DFT results

## α-cristobalite SiO2(101) with 4.9 single silanols per nm², band of the O-H stretch of weakly hydrogen-bonded OH bonded to Si (2 modes per cell) at the reacting site after the step O-H* + Si(nPr)Cl3 → O-Si(nPr)Cl2* + HCl, 1.6 nm² cell
rev-vdW-DF2 results
remark: not checked against measurements; the product may have lower forms
IR intensity per cell from the dynamic dipole normal to the surface: 150 km/mol

## otherwise H-terminated Si(001)-2×1, band of the wag of GeH2 bonded to two Si (mixed with the twist of GeH2 bonded to two Si; one mode per cell) at the reacting site before the step Cl* + H* → HCl(g) (with one atom from each of two neighbouring top atoms that aren't dimerised (GeH-Cl and GeH-H); each site atom also has an outer H), computational cell 2.4 nm² in area
GGA-PBEsol results
remark: not checked against measurements; rough, from few k-points
infrared band strength per cell, summed over the two in-plane axes: 35 km/mol